First-principles data

We ran GGA-PBE on trigonal MgO$_{3}$Zn$_{2}$ (P3m1, No. 156) (under biaxial strain of +2.25% in the (0001) plane, other dimensions fixed) and found that its energy relative to the unstrained cell is 10.50 meV/atom and its mean in-plane stress, positive in tension is 5.989 GPa. When rhombohedral Cd$_{7}$S$_{5}$Se$_{2}$ (R3m, No. 160) (under biaxial strain of -1.5% in the (0001) plane) is calculated with GGA-PBE, the energy relative to the unstrained cell is 3.520 meV/atom and the mean in-plane stress, positive in tension is -1.371 GPa. When orthorhombic Au$_{2}$KLiS$_{2}$ (Amm2, No. 38) (under biaxial strain of -0.8% in the (001) plane) is calculated with PET-MAD-S 1.6+D3(BJ) (machine-learned potential), the energy relative to the unstrained cell is 0.382 meV/atom and the mean in-plane stress, positive in tension is -0.334 GPa. We ran PET-OMat-S+D3(BJ) (machine-learned potential) on Sb2S3 (R-3m) (+1.2% biaxial strain in the (0001) plane) and found that its energy relative to the unstrained cell is 1.683 meV/atom and its mean in-plane stress, positive in tension is 0.945 GPa. When orthorhombic tridymite (O$_{2}$Si) (C222$_{1}$, No. 20) (under biaxial strain of +1% in the (100) plane) is calculated with non-SCC DFTB (tight binding), the energy relative to the unstrained cell is 0.855 meV/atom and the mean in-plane stress, positive in tension is 0.979 GPa. When TiTaGeSi3 (C222) (-4.5% biaxial strain in the (010) plane) is calculated with PET-OMat-S (machine-learned potential), the energy relative to the unstrained cell is 84.91 meV/atom and the mean in-plane stress, positive in tension is -21.89 GPa. We ran GGA-PBE on monoclinic CuGaO$_{4}$Si (Cc, No. 9) (under biaxial strain of +1.5% in the (001) plane) and found that its energy relative to the unstrained cell is 2.438 meV/atom and its mean in-plane stress, positive in tension is 2.156 GPa. We ran PW91 on trigonal AsCd$_{2}$Cl (P3m1, No. 156) (under biaxial strain of -2.4% in the (0001) plane) (remark: doubtful) and found that its energy relative to the unstrained cell is 9.537 meV/atom. When a sheet of GeS (+1% biaxial strain in its plane) is calculated with PET-OMat-S (machine-learned potential), the energy relative to the unstrained cell is 1.076 meV/atom and the mean in-plane stress, positive in tension is 0.408 N/m. When orthorhombic AlN$_{2}$Sc (Pna2$_{1}$, No. 33) (under biaxial strain of -0.75% in the (100) plane) is calculated with GGA-PBEsol, the energy relative to the unstrained cell is 0.602 meV/atom and the mean in-plane stress, positive in tension is -1.076 GPa. When In3AlSb2As2 (C2) (+1.6% biaxial strain in the (100) plane) is calculated with r²SCAN, the energy relative to the unstrained cell is 3.545 meV/atom and the mean in-plane stress, positive in tension is 1.171 GPa. When monoclinic Cl$_{8}$HfZr (P2, No. 3) (under biaxial strain of -1% in the (100) plane) is calculated with LDA, the energy relative to the unstrained cell is 0.619 meV/atom and the mean in-plane stress, positive in tension is -0.416 GPa. We ran PET-OMAD-S (machine-learned potential) on cubic Ga$_{4}$N$_{3}$P (P$\bar{4}$3m, No. 215) (under biaxial strain of +1% in the (111) plane) and found that its energy relative to the unstrained cell is 2.547 meV/atom and its mean in-plane stress, positive in tension is 3.006 GPa. When h-BN (P63/mmc) (+0.8% uniaxial strain along [11-20]) is calculated with LDA, the energy relative to the unstrained cell is 1.430 meV/atom and the uniaxial stress, positive in tension is 6.839 GPa. When cubic Si (Ia$\bar{3}$, No. 206) (under biaxial strain of +2% in the (001) plane) is calculated with PET-OMAD-S (machine-learned potential), the energy relative to the unstrained cell is 7.400 meV/atom and the mean in-plane stress, positive in tension is 3.277 GPa. When hexagonal CSi$_{5}$ (P$\bar{6}$m2, No. 187) (under biaxial strain of +1% in the (0001) plane, other dimensions fixed) is calculated with Tersoff (force field), the energy relative to the unstrained cell is 2.673 meV/atom and the mean in-plane stress, positive in tension is 2.573 GPa.